Computed values

Crystal; System; Theory; Result
the reactant complex of the gas-phase protolysis WOCl4 + CH3CH2OH → WO(CH3CH2O)Cl3 + HCl; singlet; ωB97X-D3(BJ); "r(H–Cl) for the bond made in the reaction 2.66 Å; Mayer bond order (MBO) of the H–Cl bond created during the reaction 0.00"
transition state for the protolysis reaction WCl6 + CH3C(O)OH → W(CH3C(O)O)Cl5 + HCl in the gas phase; singlet PES; ωB97X-D3(BJ); "forming H–Cl bond length 1.39 Å; BO_Mayer(H–Cl) of the forming bond 0.74"
reactant complex of the gas-phase protolysis NiH(tmeda)Cl + H2 → NiH2(tmeda) + HCl; "triplet; tmeda: tetramethylethylenediamine"; ωB97X-D3(BJ); "r(H–Cl) for the bond made in the reaction 2.90 Å; Mayer bond order (MBO) of the H–Cl bond created during the reaction 0.00"
gas-phase adduct of InClI2 with HI preceding protonolysis to InI3 and HCl; calculated as a singlet; ωB97X-D3(BJ); "r(H–Cl) for the bond made in the reaction 3.77 Å; Mayer bond order (MBO) of the H–Cl bond created during the reaction 0.00"
the reactant complex of the gas-phase protolysis NiCl2 + PH3 → Ni(PH2)Cl + HCl; triplet; ωB97X-D3(BJ); "r(H–Cl) for the bond made in the reaction 3.63 Å; Mayer bond order (MBO) of the H–Cl bond created during the reaction 0.00"
saddle point for the gas-phase NbCl5 + PH3 → Nb(PH2)Cl4 + HCl protonolysis reaction; singlet PES; ωB97X-D3(BJ); "forming H–Cl bond length 1.48 Å; BO_Mayer(H–Cl) of the forming bond 0.56"
gas-phase adduct of Nb(NH2)2Cl3 with NH3 preceding protonolysis to Nb(NH2)3Cl2 and HCl; calculated as a singlet; ωB97X-D3(BJ); "r(H–Cl) for the bond made in the reaction 2.84 Å; Mayer bond order (MBO) of the H–Cl bond created during the reaction 0.00"
gas-phase adduct of MoOCl3 with N2H4 preceding protonolysis to MoO(NH2NH)Cl2 and HCl; total electron spin 1/2; ωB97X-D3(BJ); "r(H–Cl) for the bond made in the reaction 2.65 Å; Mayer bond order (MBO) of the H–Cl bond created during the reaction 0.04"
gas-phase adduct of Nb(CH3)3Cl2 with CH3OH preceding protonolysis to Nb(CH3O)(CH3)3Cl and HCl; calculated as a singlet; ωB97X-D3(BJ); "r(H–Cl) for the bond made in the reaction 2.36 Å; Mayer bond order (MBO) of the H–Cl bond created during the reaction 0.05"
reactant complex of the gas-phase protolysis ScCp2Cl + CH3CH2OH → Sc(CH3CH2O)Cp2 + HCl; calculated as a singlet; ωB97X-D3(BJ); "r(H–Cl) for the bond made in the reaction 2.34 Å; Mayer bond order (MBO) of the H–Cl bond created during the reaction 0.07"
the transition state of the gas-phase protolysis ScCl3 + CH3C(O)OH → Sc(CH3C(O)O)Cl2 + HCl; singlet path; ωB97X-D3(BJ); "forming H–Cl bond length 1.39 Å; BO_Mayer(H–Cl) of the forming bond 0.73"
saddle point for the gas-phase Ta(CH3O)Cl4 + CH3OH → Ta(CH3O)2Cl3 + HCl protonolysis reaction; singlet PES; ωB97X-D3(BJ); "forming H–Cl bond length 1.39 Å; BO_Mayer(H–Cl) of the forming bond 0.74"